DFT results

At the PBEsol level, CaLa2TiO6 (space group P21/c) (-1.5% uniaxial strain along [010]) shows a volume of 13 Å³/atom.
According to PET-OMAD-S (machine-learned potential), ordered Zr$_{0.8}$Hf$_{0.2}$O$_2$ (space group #71) (at p = 3 GPa) has a volume of 11 Å³/atom.